formula; space group; system; method; remark; result
AlMnCo2; P4/mmm; -; hybrid DFT (HSE06); doubtful; "Hill shear modulus 75.05 GPa; modulus of elasticity (Hill average) 182.2 GPa; elastic constant C11 199.0 GPa; elastic constant C12 14.76 GPa; elastic constant C13 92.95 GPa; elastic constant C33 168.8 GPa"
scheelite VScO4; -; +1.5% biaxial strain in the (001) plane, other dimensions held; r2SCAN+D3(BJ); -; ε(0) 24.1
CuYS2; P3m1; -; DFT (LDA); -; ε(0) 15.2
PtSnS2Se2; P-6m2; -; optB86b-vdW; -; lowest optical phonon frequency at Γ (imaginary shown as negative) 22.27 cm-1